When O11S2V2 (R32) is calculated with r2SCAN+rVV10, the magnetic moment is 0.00 μB per atom.

When Al12FeMn (Amm2) is calculated with DFT-r2SCAN, the magnetic moment is 0.00 μB per atom.

When Br6HfMg (P-31c) is calculated with r2SCAN+rVV10, the magnetic moment is 0.00 μB per atom.

When O4TiV (Pmm2) is calculated with r2SCAN+rVV10 (remark: the magnetic order is undecided), the magnetic moment is 0.17 μB per atom.

When NaTiS4 (P21/c) is calculated with r2SCAN+rVV10, the magnetic moment is 0.00 μB per atom.

We ran DFT-r2SCAN on KO3W (Cmcm) and found that its magnetic moment is 0.00 μB per atom.

When O3Rb2Si (Cmce) is calculated with DFT-r2SCAN, the magnetic moment is 0.00 μB per atom.

We ran r2SCAN+rVV10 on Si7Te9Zr8 (P-4m2) and found that its magnetic moment is 0.00 μB per atom.

We ran r2SCANh on Ga32As7P24N (P-43m) and found that its magnetic moment is 0.00 μB per atom.

We ran r2SCAN+rVV10 on GeK2S2Te (C2/m) and found that its magnetic moment is 0.00 μB per atom.

When MnZn4Zr (F-43m) is calculated with DFT-r2SCAN (remark: the magnetic order is undecided), the magnetic moment is 0.21 μB per atom.

When Ge6Ho2Pt (Cmce) is calculated with DFT-r2SCAN (remark: 4f moments left out), the magnetic moment is 0.00 μB per atom.

When Ba2O12Re2W (P-1) is calculated with DFT-r2SCAN, the magnetic moment is 0.00 μB per atom.

We ran HSEsol on SrLa11Mo11TcN36 (P1) and found that its magnetic moment is 0.00 μB per atom.

We ran DFT-HSE06 on Sr2SiO4 (Pnma) and found that its magnetic moment is 0.00 μB per atom.

We ran r2SCAN+rVV10 on Ba40Bi14GeNbO16 (I4/mmm) and found that its magnetic moment is 0.00 μB per atom.